Calculated properties

Zr(NMe2)4 adsorbed on bare Rh(111), coverage 1.01 per nm², intact | r²SCAN+rVV10 | net Bader charge on the adsorbate 0.23 e | work function change on adsorption -1.87 eV
reaction RuO(dmpd)* → RuO* + dmpd* on Ru(10-15), dmpd: 2,4-dimethylpentadienyl | RPBE//rev-vdW-DF2 (remark: this method puts whole depositions too far uphill) | reaction energy (each species adsorbed separately) -0.85 eV
clean (110) facet of Mo, reaction [C5H7O2]* + MoCl5 → Cl* + [C5H7O2]MoCl4* at a full inhibitor layer of acetylacetone (enol) (bound by Hacac → C5H7O2* + ½ H2; 3.3 per nm²), cell footprint 1.54 nm² | r²SCAN+rVV10 (remark: not checked against measurements) | reaction energy (from the separated reactants to the adsorbed products) -1.68 eV
adsorbate-free (111) surface of CoSi2 with Si/Co/Si as its top three atomic layers, C atom (bonded to H and 2 C; one of 5 alike) of intact adsorbed aniline, coverage 0.91 × 10¹⁴ cm⁻² | RPBE ΔSCF on r²SCAN+rVV10 geometries (remark: its lab check passed, but had no case like this) | core-level C 1s binding energy (from the Fermi level, calibrated to one measured line) 284.43 eV
gaseous W(O)H2, name: dihydridooxotungsten | PBE0-D3(BJ)//ωB97X-D3(BJ) (remark: not checked against measurements; a ground state's spin is unsure) | adiabatic electron affinity 1.21 eV | anion vertical detachment energy 1.26 eV
Ni_4 on hydroxylated α-Al2O3(0001) (15.3 bridging OH nm⁻²), most stable structure located, not reacted with the substrate | r²SCAN+rVV10 (remark: this method missed its lab check) | binding energy per atom against isolated adatoms (positive if bound) 1.34 eV | energy to detach one atom as an isolated adatom 2.36 eV | energy per atom relative to the bulk metal 2.30 eV | binding energy per atom against free atoms (positive if bound) 2.55 eV | energy to split into adsorbed clusters of 2 and 2 atoms 1.98 eV
periodic stack of TiO2 and SiO2 (100) layers sharing one rutile lattice, 3/3 cation-plane stacking, zero stress, P2/m symmetry | DD-PBE0 on r²SCAN+rVV10 geometries (remark: not checked against measurements) | calculated band gap 3.14 eV
HCl over fluorinated rutile GeO2(110) bearing F at 5.6 nm⁻² in terminal and 5.6 nm⁻² in bridging sites, intact molecule, surface coverage 0.93 nm^-2 | r²SCAN+rVV10 | deformation energy of the surface 0.01 eV | deformation energy of the adsorbate 0.00 eV | interaction energy of the deformed adsorbate and surface -0.28 eV | nonlocal dispersion term of the adsorption energy -0.11 eV | zero-point energy change on adsorption 0.03 eV | highest harmonic wavenumber of the adsorbate 2907 cm-1
c-Si (Fd-3m) at a substitutional Bi doping level of 7.7×10²⁰ cm⁻³ (atomic fraction 1.56%), regularly spaced neutral dopants, constrained to the pristine r2SCAN cell, no SO coupling | r²SCAN (remark: the same calculation in HSE06 missed its lab check) | Fermi level above the valence band edge 0.943 eV | optical effective mass of the electrons 0.363 m_e | unscreened plasma energy 1.72 eV
BaMgSi (P4/nmm, no. 129), structure optimized with r2SCAN | LAK + Boltzmann transport with a constant relaxation time (remark: the same calculation in r2SCAN missed its lab check on Hall coefficients for a constant mean free path; its Fermi surface is small, so slight doping could change this greatly; the mean Hall coefficient's sign depends on the scattering that is assumed; so anisotropic that a polycrystal's value can lie far from the mean) | ordinary weak-field Hall coefficient at 295 K (negative if electron-like) (field along a) -43.4 ×10⁻¹⁰ m³/C | ordinary weak-field Hall coefficient at 295 K (negative if electron-like) (field along c) -60.6 ×10⁻¹⁰ m³/C | ordinary weak-field Hall coefficient at 295 K (negative if electron-like) (averaged over directions) -49.1 ×10⁻¹⁰ m³/C
wurtzite AlN with Mg on 8.33% of the cation sites and Si on 8.33% of the cation sites, (0001) film at 0% biaxial strain, one quasi-random Al40Mg4Si4N48 cell | r²SCAN+rVV10 | density 3.253 g/cm³ | effective polar phonon frequency (perpendicular to c) 664 cm-1 | effective polar phonon frequency (along c) 613 cm-1
cyclo[C(CHCH)CHCHCHCH]_ad + O_ad → cyclo[C(CHC)CHCHCHCH]_ad + OH_ad on the (0001) surface of Co | harmonic transition-state theory on r²SCAN+rVV10//rev-vdW-DF2 (remark: the same calculation in rev-vdW-DF2 missed its lab check on barriers; its magnetic state may differ from rev-vdW-DF2's; close to its periodic image, so may depend on the cell's size) | log10 of the forward rate constant in s⁻¹ (200 °C, per site at unit coverages) 1.1 | log10 of the forward rate constant in s⁻¹ (300 °C, per site at unit coverages) 3.2 | log10 of the forward rate constant in s⁻¹ (400 °C, per site at unit coverages) 4.7 | log10 of the backward rate constant in s⁻¹ (300 °C, per site at unit coverages) 4.7